Computed values

r²SCAN+rVV10 run on B-Mg-Si-O glass (cation ratio B:Mg:Si = 57:31:12) (remark: a learned potential made the glass) finished: harmonic specific heat at 500 K = 1.15 J g⁻¹ K⁻¹, harmonic specific heat at 600 K = 1.24 J g⁻¹ K⁻¹
r²SCAN run on glassy iron-cobalt-zirconium (60 at.% Fe, 28 at.% Co and 12 at.% Zr) (remark: a learned potential made the glass) finished: harmonic specific heat at 500 K = 0.398 J g⁻¹ K⁻¹, harmonic specific heat at 600 K = 0.401 J g⁻¹ K⁻¹
r²SCAN run on glassy iron-cobalt-boron (62 at.% Fe, 12 at.% Co and 26 at.% B) (remark: a learned potential made the glass) finished: harmonic specific heat at 500 K = 0.523 J g⁻¹ K⁻¹, harmonic specific heat at 600 K = 0.533 J g⁻¹ K⁻¹
r²SCAN+rVV10 run on Sn-Al-In-Zn-O glass (cation ratio Sn:Al:In:Zn = 41:26:18:15) (remark: a learned potential made the glass) finished: harmonic specific heat at 500 K = 0.516 J g⁻¹ K⁻¹, harmonic specific heat at 600 K = 0.535 J g⁻¹ K⁻¹